r²SCAN predicts that K6ZnF12 in R-3 has a magnetic moment per atom of 0.21 μB per atom.

r²SCAN gives Y2MnIr4Si3 in P-4m2 a Mn spin moment magnitude (with SOC) of 3.34 μ_B.